{"formula": "Er2B2O5Cl2", "sg": "Pbam, orthorhombic", "xc": "r2SCAN meta-GGA", "energy spacing of the two uppermost valence bands [eV]": 0.00}
{"formula": "Ir2Al3", "sg": "P-3m1, trigonal", "xc": "r2SCAN meta-GGA", "Ir 5d orbital occupancy per atom": 8.2, "Ir 5d-band center vs. EF (occupied states) [eV]": -3.13, "Al 3p orbital occupancy per atom": 2.0, "Al 3p-band center vs. EF (occupied states) [eV]": -4.02}